{"compound": "FeGa", "space_group": "No. 166", "system": "Mg incorporated on the Fe sublattice (Mg_Fe) (site 1 of 3), site fraction 1/13", "method": "DFT-PBEsol", "density of states within about 0.4 eV of the Fermi level [states/eV per atom]": 0.710, "spin polarisation near the Fermi level [%]": -41.39, "net spin moment of the cell [μB]": 22.1, "largest spin moment on one atom [μB]": 2.085}
{"compound": "H4K2Pt", "space_group": "No. 136", "method": "HISS", "calculated smallest direct gap [eV]": 4.824}
{"compound": "MgSSe3Zn3", "space_group": "No. 8", "system": "Cu incorporated on the Mg sublattice (Cu_Mg), site fraction 1/4", "method": "DFT-r2SCAN", "lattice constant a [Å]": 14.72, "lattice constant b [Å]": 3.985, "lattice constant c [Å]": 6.883, "mean distance from the doped site to its 4 nearest neighbours [Å]": 2.380, "change in volume per atom [%]": -1.600}
{"compound": "B6Sb", "space_group": "No. 166", "method": "HSE06@PBE", "calculated band gap [eV]": 2.9}
{"compound": "ordered Ge0.125Si0.875", "space_group": "No. 115", "system": "Sb incorporated on the Ge sublattice (Sb_Ge), site fraction 1/4", "method": "DFT-r2SCAN", "lattice constant a [Å]": 3.890, "lattice constant c [Å]": 10.93, "mean distance from the doped site to its 4 nearest neighbours [Å]": 2.562, "change in volume per atom [%]": 1.146}
{"compound": "Sr2Mg2SiGe", "space_group": "P4mm", "system": "neutral N interstitial, 24-atom cell, from the pure elements", "method": "vdW-DF3-opt1", "remark": "doubtful: it includes the strain energy of another functional's geometry", "formation energy [eV]": -0.8}
{"compound": "ordered YAs0.25Sb0.75", "space_group": "No. 65", "system": "Si incorporated on the As sublattice (Si_As), site fraction 1/4", "method": "DFT-r2SCAN", "substitution energy [eV]": 2.4}
{"compound": "C3NY8", "space_group": "No. 166", "method": "BLYP", "density of states within about 0.4 eV of the Fermi level [states/eV per atom]": 0.824}
{"compound": "FeB-type GeZr(001)", "system": "13.4 Å thick film", "method": "DFT-r2SCAN", "work function [eV]": 3.7}
{"compound": "Bi2GeTeY4", "space_group": "No. 10", "method": "SG4", "density of states within about 0.4 eV of the Fermi level [states/eV per atom]": 0.240}
{"compound": "Mo2GaC MAX phase", "space_group": "P63/mmc", "system": "Na substituting for Mo, 1 in 16", "method": "DFT-r2SCAN", "substitution energy [eV]": 1.1}
{"compound": "AlN6Sc3Y2", "space_group": "No. 6", "system": "S incorporated on the N sublattice (S_N) (site 1 of 6), site fraction 1/12", "method": "DFT-HSE06", "calculated widest gap near the Fermi level [eV]": 1.198, "calculated gap between filled and empty levels [eV]": 0.000}
{"compound": "GaInN4Sc2", "space_group": "No. 47", "system": "As incorporated on the N sublattice (As_N) (next to 2 Ga and 4 Sc), site fraction 1/16", "method": "DFT-r2SCAN", "substitution energy [eV]": 4.4}
{"compound": "AlCMo2(11-20)", "space_group": "No. 160", "system": "7.5 Å thick film", "method": "HISS", "density of states within about 0.2 eV of the Fermi level [states/eV per atom]": 0.452}
{"compound": "O8SiSrV2(10-10)", "space_group": "No. 147", "system": "9.2 Å thick film", "method": "WC", "calculated smallest direct gap [eV]": 2.686}
{"compound": "Ge4SiSn(010)", "space_group": "No. 8", "system": "H-capped slab of thickness 8.2 Å", "method": "PBEsol+D3", "electron affinity [eV]": 3.3}
{"compound": "ZrTa4C3", "space_group": "P63/mmc", "method": "r²SCAN+rVV10", "density of states within about 0.4 eV of the Fermi level [states/eV per atom]": 0.459}
{"compound": "IO2", "space_group": "No. 14", "system": "neutral vacancy on the O sublattice (V_O) (site 4 of 4), O-rich limit, 24-atom supercell", "method": "SevenNet-l3i5+D3(BJ) (machine-learned potential)", "formation energy [eV]": 1.2}
{"compound": "GaNbO4", "space_group": "I41md", "system": "neutral Nb-on-Ga antisite, 36-atom cell, from the pure elements", "method": "DFT-r2SCAN", "formation energy [eV]": -1.5}
{"compound": "Pd3Se4", "space_group": "No. 166", "system": "Te incorporated on the Se sublattice (Te_Se) (site 1 of 2), site fraction 1/16", "method": "HSE06+D3(BJ)", "density of states within about 0.4 eV of the Fermi level [states/eV per atom]": 0.300}
{"compound": "YSeF", "space_group": "P63/mmc", "system": "(10-10) surface, 3.5 Å film", "method": "HISS+SOC", "electron affinity [eV]": 3.2}
{"compound": "Ga2Rh2Sr(100)", "space_group": "No. 129", "system": "4.3 Å thick film", "method": "DFT-HSE06", "calculated band gap [eV]": 0.0}
{"compound": "OsSi2", "space_group": "No. 64", "system": "Mn incorporated on the Os sublattice (Mn_Os) (site 2 of 2), site fraction 1/8", "method": "DFT-PBEsol", "remark": "doubtful", "calculated widest gap near the Fermi level [eV]": 0.517, "measured": "undoped OsSi2 (Cmce): band gap = 1.4 eV (approximate, from intrinsic conduction, high-temperature resistivity)"}
{"compound": "paramontroseite O2V", "system": "Sn incorporated on the vanadium sublattice (Sn_V), site fraction 1/8", "method": "HISS", "remark": "doubtful: the cell isn't fully relaxed", "net spin moment of the cell [μB]": 7, "largest spin moment on one atom [μB]": 0.877}